First-principles data

We ran LAK on r²SCAN geometries on a Zn atom (bonded to 4 O; 3.22 Å from the defect) at interstitial H (charge -1; as H on metal; nearest metals Ga at 1.6 Å, In at 2.1 Å, Zn at 2.6 Å, Zn at 3.2 Å and Zn at 3.3 Å) in melt-quenched amorphous InGaZnO4 (quench rate 3 K/ps) (remark: such values missed their lab check; a learned potential made the glass; usually not the lowest form at this charge; includes a lasting rearrangement of the glass; the sign means little, as η is near 1) and found that its nuclear quadrupole coupling constant C_Q of ⁶⁷Zn is 17.8 MHz.

When Zn+Si co-substituted rocksalt GaN (cation-site fractions: 8.33% Zn, 8.33% Si) (zero stress, one Ga40Zn4Si4N48 special quasirandom structure (SQS)) is calculated with r²SCAN+rVV10, the ECN of N is 5.8 and the average bond distance of N to its bonded neighbors is 2.085 Å.

When aluminum on the gallium site with added hydrogen near the interface of a-HfO2 on a-InGa3Zn2O8 (a-InGa3Zn2O8 side of interface 1, d = 3.0 Å) is calculated with HSE06 hybrid DFT (remark: one site in one model; not checked against measurements), the binding energy (positive if bound) relative to interstitial H 4.9 Å into the amorphous InGa3Zn2O8, Fermi level at the VBM of amorphous InGa3Zn2O8 is 0.04 eV, the Eb (positive if bound) vs. interstitial H 4.9 Å into amorphous InGa3Zn2O8, EF at mid-gap of amorphous InGa3Zn2O8 is 0.04 eV and the H binding energy relative to interstitial H 4.9 Å into a-InGa3Zn2O8, positive if bound, EF at the CBM of a-InGa3Zn2O8 is 0.04 eV.

We ran rev-vdW-DF2//r²SCAN+rVV10 on the removal of one surface atom as H2O(g) on initially bare α-Al2O3(0001), after adsorbing 7.3 HF per nm² (1.37 nm² cell) (remark: not checked against measurements; a rebuilt layer, which a real surface needn't reach; an upper bound) and found that its energy of removal at the most favourable site found, using surface ligands where any are needed is 1.52 eV.

When the aqueous Si(OH)3-GeH3 + OH⁻ reaction (Si–Ge cleavage, SiGe cluster model) (plus 3 explicit H2O, etchant conc. 1 M, proceeding associatively) is calculated with PBE0-D3(BJ)/SMD//B3LYP-D4 (remark: this method missed its lab check; ωB97M-V's barriers for Ge and SiGe are far above those from measured etch rates), the maximum Gibbs energy rise from the reactants or any minimum to a later transition state at 25 °C is 59.3 kJ mol⁻¹ and the log10 of the pseudo-first-order Eyring rate constant per bond in s⁻¹ at 25 °C and 1 mol/L etchant is 2.4.

We ran HSE06 on r²SCAN geometries on the I2 stacking fault on (0001) in GaN in No. 186 (εzz = −3% (z ∥ plane normal), enthalpy at the corresponding fixed σzz) and found that its electron potential energy discontinuity at the fault, positive if higher on the cation-face side is -0.291 eV.

We ran DFT (PBEsol) on diffusion of chlorine along the Σ5 (310)[001] symmetrical tilt grain boundary in body-centered cubic molybdenum (remark: the same calculation in r2SCAN missed its lab check) and found that its chlorine interstitial or interstitialcy migration barrier in the [001] direction is 0.92 eV and its chlorine interstitial or interstitialcy migration barrier in the [1-30] direction is 0.92 eV.

We ran RPA@PBEsol//r²SCAN+rVV10 on HCl adsorbed on Cl-terminated Si(100)-(2×1) with one Cl per dimer atom (molecularly adsorbed at 0.85 per nm²) (remark: not checked against measurements) and found that its E_slab+ads − E_slab − E_ads,free is -0.11 eV.

We ran r2SCAN meta-GGA on an O atom occupying a N lattice site paired with a N monovacancy in beta-Si3N4 (charge 0, C1 but nearly Cs symmetry, atom: the defect's O, with 2 Si as neighbours) and found that its on-site force constant along the stiffest axis (all other atoms fixed) is 40.4 eV/Å², its second-largest eigenvalue of the single-atom Hessian (all other atoms frozen) is 17.4 eV/Å² and its on-site IFC (softest axis, other atoms fixed) is 7.28 eV/Å².

We ran PBE0-D3(BJ)/SMD//B3LYP-D4 with 12 explicit outer waters on the solution equilibrium C2H4O3 ⇄ C2H3O3⁻ + H⁺ (solvent: water) (ligand, in any protonation state: glycolate) (remark: the method's mean absolute error on like measurements is 1.6 log units) and found that its dissociation constant (pKa, 25 °C) is 2.3.

We ran r²SCAN ΔSCF on r²SCAN+rVV10 geometries on an O atom (in C4H8O; bonded to C, and to Si of the surface) of reacted butanal (turned into C5H11O (with CH3 from the slab, on Si)) on amorphous SiO2 with 4.1 Si-CH3 per nm² (coverage 0.69 per nm²) (remark: its lab check passed, but had no case like this; one small patch, and a learned potential made the glass; other products may be lower) and found that its EB(O 1s) (adsorbate-free surface E_vac = 0, calibrated to one experimental line) is 536.73 eV, its O 1s CLS relative to the substrate component is -0.61 eV, its initial-state O 1s chemical shift referenced to the substrate signal is -0.47 eV and its final-state relaxation term in BE(O 1s) − BE(substrate O 1s) is -0.14 eV.

When Ce-substituted SnO2 (P42/mnm, 2.08% of the Sn sublattice, dopant concentration 5.7×10²⁰ cm⁻³) (periodic charge-neutral doping, pristine r2SCAN lattice constants, SOC not included) is calculated with TASK on r²SCAN geometries (remark: the same calculation in HSE06 missed its lab check; other states lie between the host-like edges), the calculated ΔEg on doping (host-like band edges) is 0.128 eV.

We ran CCSD(T)//ωB97X-D3(BJ) on the gas-phase dissociative ionization e⁻ + ZnCl(NEtMe) → Zn(NEtMe)⁺ + Cl + 2 e⁻ (remark: not checked against measurements) and found that its thermodynamic energy threshold E_thr at 0 K is 11.99 eV.

When the reactant complex of the gas-phase reaction Ru(C2H5)Cp(CO)2 + Si(OH)(OSiH3)3 → RuCp(OH)(CO)2 + Si(OSiH3)3(CH2CH3) (singlet; second reactant: a molecular model of a lone silanol; surface modeled: silica) is calculated with PW6B95-D3(BJ)//ωB97X-D3(BJ) (remark: not checked against measurements), the ΔH(298 K) relative to separated reactants is -32.3 kJ mol⁻¹.

When the band of the antisymmetric Pt-O stretch of O bonded to three Pt (8 modes per cell) on Pt(111), with a quarter layer of O in fcc hollows (2×2) (in-plane cell area of 1.1 nm²) is calculated with r²SCAN+rVV10 (remark: not checked against measurements), the out-of-plane IR intensity per cell is 0.0 km/mol.

When an Y atom occupying a C lattice site in 4H-SiC (off-center Y_C at the k site of the 4H polytype, +2 charge state with 1 unpaired electron, without free-carrier scattering, isotropic average) is calculated with PBEsol (partly with r²SCAN force constants) + T-matrix and Boltzmann transport (remark: the same calculation in r2SCAN missed its lab check on dopants that give free carriers; the defect's scattering is probably a little low; leaves out scattering by the defect's spin or reorientation; from a small supercell, whose images affect the defect strongly), the defect concentration for a 10% reduction in lattice thermal conductivity at room temperature is 1.1e+18 per cm³ and the defect concentration for a 50% reduction in lattice thermal conductivity at room temperature is 1.7e+19 per cm³.

We ran r2SCAN meta-GGA on hydrogen interstitial near the heterointerface of an amorphous HfO2 film on amorphous SiO2 (site in a-HfO2 at 5.5 Å from interface no. 2, bound to 1 O in the +2 state and to 3 Hf in the -1 state) (remark: one site in one model; shallow levels aren't counted) and found that its preferred charge state for a Fermi level at the valence band top of amorphous HfO2 is 1 e and its equilibrium defect charge in the n-type limit, EF = EC of amorphous HfO2 is -1 e.

We ran RPBE + Boltzmann transport on BaAg5 in No. 191 (remark: the same calculation in r2SCAN missed its lab check) and found that its electron-phonon resistivity at 295 K along [100] is 35.0 μΩ cm, its c-axis phonon-limited resistivity at 295 K is 11.4 μΩ cm and its ρph,avg at 295 K (average over directions) is 20.7 μΩ cm.

We ran HSE06 on r²SCAN geometries on an In atom (bonded to 6 O; 3.80 Å from the defect) at an O vacancy (charge +2; the missing O was bonded to 3 In and 1 Zn; nearest metals Zn at 2.1 Å, In at 2.2 Å, In at 2.3 Å, In at 2.3 Å and Ga at 3.4 Å) in amorphous multicomponent oxide with In, Ga and Zn cations in a mole ratio of 10:1:1 (remark: such values missed their lab check, which had only other elements; a learned potential made the glass) and found that its quadrupole coupling constant C_Q of ¹¹⁵In is 225 MHz.

When a neutral Ga atom on Ge's site in bare germanium (001) wafer surface, 2×1 reconstructed (A = 1.28 nm² per surface cell) is calculated with HSE06-D3(BJ)//r²SCAN+rVV10 (remark: r2SCAN+rVV10 missed its lab check; may include the trapping of the dopant's carrier), the sixth-layer segregation energy, referenced to the ninth layer, negative if favourable is -0.02 eV.

We ran rev-vdW-DF2 on the reaction Al(N(CH3)2)(C2H5)2* → Al(N(CH3)2)(C2H5)* + C2H5* on Al-terminated Al3Ti(110) (remark: the saddle is mainly another motion than the bond's breaking) and found that its aluminum-carbon distance in the activated complex (bond being broken) is 2.13 Å, its ν_imag of the transition state (magnitude, slab frozen) is 65 1/cm, its net Bader charge of the adsorbate at the transition state is -0.73 e and its E_ZPE(TS) − E_ZPE(IS) is 0.01 eV.

We ran B3LYP-D4/C-PCM with no outer waters on [Ni(C4H5NO4)(H2O)3] in aqueous solution (octahedral, triplet, ligand bound by 1 amine N and 2 carboxyl O; ligand, in any protonation state: L-aspartate) and found that its highest normal-mode frequency (harmonic) is 3829 1/cm.

We ran rev-vdW-DF2 on Zr_Al in the topmost plane of θ-CuAl2(001) (Al termination) and found that its Δz of Zr from the topmost clean-surface atoms (positive outward) is 0.04 Å, its Zr offset from the lattice site is 0.73 Å, its Zr–Cu nearest-neighbour distance is 2.79 Å, its Zr–Al nearest-neighbour distance is 2.81 Å, its Bader effective charge of Zr is 0.92 e and its maximum relaxation distance of any host atom is 1.05 Å.

We ran ωB97M-V//ωB97X-D3(BJ) on the gas-phase dissociation Pd(allyl)F⁻ → PdF + allyl⁻ (remark: not checked against measurements; unsure, as CCSD(T) disagrees) and found that its fragmentation energy at 0 K is 3.35 eV.

When the reaction SiH2I* → SiH2* + I* on Ni/Si-terminated NiSi(010) (axes b < a < c) is calculated with rev-vdW-DF2 (remark: this method missed its lab check), the intrinsic activation energy of the surface step, from the adsorbed reactant is 0.20 eV.

When Pca2₁ HfO2 with 6.25% Nb on cation sites and 3.12% N on anion sites (zero stress, one Hf30Nb2O62N2 special quasirandom structure (SQS)) is calculated with HSE06 hybrid DFT (remark: not checked against measurements), the calculated E_gap (counting any defect levels) is 4.67 eV.

We ran r2SCAN meta-GGA on an O atom (bonded to 4 In; 2.68 Å from the defect) at an O vacancy holding one H (charge +1; as H on metal; the missing O was bonded to 1 In and 3 Zn; nearest metals Zn at 2.0 Å, Zn at 2.1 Å, Zn at 2.4 Å, In at 2.5 Å and In at 3.0 Å) in amorphous In-Ga-Zn oxide (In:Ga:Zn = 3:1:1) (remark: such values missed their lab check; a learned potential made the glass) and found that its ¹⁷O quadrupolar coupling constant C_Q is -2.30 MHz and its asymmetry parameter η of the electric field gradient tensor is 0.35.

We ran r²SCAN ΔSCF on HSE06 geometries on a Ga atom (bonded to 3 N at 1.96 to 2.00 Å; 1.9 Å from the defect's centre; 1.6 Å into the GaN from the interface at the N face (000-1) of GaN) at an N vacancy (charge 0; spin moment 1 μB; 0.9 Å into the GaN from the interface at the N face (000-1) of GaN) in a stack of pseudomorphic Al0.25Ga0.75N layer on a GaN(0001) substrate (remark: atoms' shifts narrowly missed their lab check; one small model of the interface; the alloy is an ordered stand-in; the mean of any spin-split line) and found that its Ga 2p BE shift vs. the same atom without the defect is -0.28 eV.

When the copper–technetium neutral-atom pair in isolation (lowest-energy spin-unrestricted solution found) is calculated with scalar-relativistic Hartree-Fock (remark: unlike r2SCAN's), the N↑ − N↓ at 0.4 Å separation is 2, the N↑ − N↓ at 0.45 Å separation is 2, the N↑ − N↓ at 1.3 Å separation is 4, the N↑ − N↓ at 1.4 Å separation is 4, the N↑ − N↓ at 1.5 Å separation is 6 and the N↑ − N↓ at 1.6 Å separation is 6.

When the aqueous cleavage of the Si-N bond of Si(NH2)2F-NHSiH3 (a cluster model of silicon nitride) by F⁻ (4 further explicit waters, etchant at 1 mol/L, associative path) is calculated with ωB97M-V/SMD//B3LYP-D4 (remark: this method missed its lab check; probably overstates the barrier, as another protonated group would leave first; ωB97M-V's Si-N barriers are far below those from measured etch rates), the in vacuo electronic energy contribution to the free energy of activation at 25 °C is 41.1 kJ mol⁻¹, the implicit solvation term in ΔG‡ (25 °C) is 19.5 kJ mol⁻¹, the ZPE contribution to ΔG‡ at 25 °C is 4.4 kJ mol⁻¹, the thermal enthalpy contribution to ΔG‡ at 25 °C is -7.5 kJ mol⁻¹ and the -TΔS term in the Gibbs free energy barrier at 25 °C is 19.3 kJ mol⁻¹.

We ran rev-vdW-DF2 on NH3 adsorbed on Ru(0001) precovered with 1.3 dmpd per nm² (1.59 nm² cell, dmpd: 2,4-dimethylpentadienyl) and found that its d(N_ads–Ru_surf), shortest is 2.21 Å and its length of the longest N-H bond within the adsorbed species is 1.03 Å.

When TiBr2 adsorbed on Si/Ti-terminated C54-TiSi2(131) (axes a < b < c) is calculated with RPBE//rev-vdW-DF2 (remark: the same calculation in rev-vdW-DF2 missed its lab check), the formation energy referenced to solid Ti and gas-phase HBr and H2 is -4.52 eV.